DFT results

tetragonal ordered AlAs0.4Sb0.6 (I-4m2) was studied in PBEsol, where its hole mass (harmonic mean over directions) equals 0.197 m_e, its shear modulus (Hill average) equals 32.10 GPa, its Young's modulus (Hill average) equals 81.74 GPa, its elastic constant C11 equals 109.7 GPa and its elastic constant C12 equals 26.21 GPa.

trigonal B2NP (P3m1) was studied in mBJ, where its hole mass (harmonic mean over directions) equals 0.370 m_e.

trigonal Ca3Mg2Cu2As4 (P-3m1) was studied in vdW-DF-cx, where its hole mass (harmonic mean over directions) equals 0.119 m_e.

Within LDA, tetragonal BeAl2SiN4 (I-42m) (remark: doubtful) is found to have a hole mass (harmonic mean over directions) of 0.734 m_e.

Within AK13, CsAlSbH (R3m) (remark: doubtful) is found to have a hole mass (harmonic mean over directions) of 0.322 m_e.

rhombohedral VFe4AlSi2 (R-3m) was studied in PBEsol (remark: doubtful: the gap is so narrow that the bands may be inverted), where its hole mass (harmonic mean over directions) equals 0.329 m_e.

tetragonal AgCd2GaS4 (I-42m) was studied in r2SCAN, where its hole mass (harmonic mean over directions) equals 0.549 m_e.

Within r2SCAN, monoclinic KNaLi2Be4Sb2P2 (Cm) (remark: doubtful: the gap is so narrow that the bands may be inverted) is found to have a hole mass (harmonic mean over directions) of 0.326 m_e.

tetragonal K2Mg2SbBi (P4mm) was studied in r2SCAN+rVV10 (remark: doubtful), where its hole mass (harmonic mean over directions) equals 0.313 m_e.

rhombohedral CsRb2BiF6 (R3) was studied in r2SCAN (remark: doubtful), where its hole mass (harmonic mean over directions) equals 4.651 m_e.

Within PBEsol, orthorhombic CdAlNO (Pmc21) is found to have a hole mass (harmonic mean over directions) of 1.050 m_e, a shear modulus (Hill average) of 52.05 GPa, a Young's modulus (Hill average) of 139.7 GPa, a Poisson's ratio (Hill average) of 0.342 and a longitudinal speed of sound in a polycrystal of 6.262 km/s.

cubic BaRaZrSnO6 (F-43m) was studied in r2SCAN (remark: doubtful), where its hole mass (harmonic mean over directions) equals 1.274 m_e.

FrCsPtH2 (Cmcm) was studied in r2SCAN (remark: doubtful), where its hole mass (harmonic mean over directions) equals 1.255 m_e.

Mg2SnGeAsP3 (P1) was studied in mBJ, where its hole mass (harmonic mean over directions) equals 0.383 m_e.

Within EV93, monoclinic PdTeO4 (C2/c) (remark: doubtful) is found to have a hole mass (harmonic mean over directions) of 5.699 m_e.

Ga3AlSb2As2 (Pmm2) was studied in TASK, where its hole mass (harmonic mean over directions) equals 0.144 m_e.